Calculated properties

SnMgO₂ (Imma), uniaxial strain ∥ [010]: +1.5%, transverse dimensions constant / HSE06@PBE / computed band-gap energy: 2.43 eV
Al₄N₃P (Pm) / optB88-vdW / directionally averaged hole effective mass (harmonic mean): 0.415 mₑ
VCrO₄ (P4̄2₁m), (100) biaxial strain, ε = -1.2% / DFT-PBE / lattice constant c: 5.681 Å / density: 4.695 g/cm^3 / average nearest-neighbor distance: 1.882 Å / shortest bond length from Cr to its first coordination sphere: 1.926 Å / maximum first-shell bond length around chromium: 1.949 Å / strain perpendicular to the (100) plane: 1.485 %
Ge3Sn (P-4m2), +2.4% uniaxial strain along [110] / PET-OMAD-S (machine-learned potential) / V/N: 25.8 Å^3/atom